Computed values

| formula | system | method | O-W-O angle [degrees] |
|---|---|---|---|
| gaseous WO2(NMe2)2⁺ | doublet, cation of: bis(dimethylamido)dioxotungsten | ωB97X-D3(BJ) | 115 |
| gaseous WO2Br2⁺ | doublet, cation of: dibromodioxotungsten | ωB97X-D3(BJ) | 101 |